First-principles data

According to RPBE + transition-state theory with a kT/h prefactor, a trivalent silicon defect (neighbors: 2 Ge + 1 O) near the interface of Si-lattice-matched strained Si<sub>0.75</sub>Ge<sub>0.25</sub>(001) with a HfO<sub>2</sub>-on-SiO<sub>2</sub> dielectric (0.4 Å into the Si0.75Ge0.25 from interface 4, the lower (001) face of Si0.75Ge0.25 against SiO2, total charge 0, reaction: Si-F → bare Si + F in a nearby bond) (remark: one path at one site in one model; the bonds that change differ from those named; not checked against measurements) has a log10 of the forward rate per second at 125 °C of -16.8, a log10 of the forward rate per second at 400 °C of -4.4, a log10(reverse rate / 1 s⁻¹) at 125 °C of 8.0 and a log10(reverse rate / 1 s⁻¹) at 400 °C of 10.2.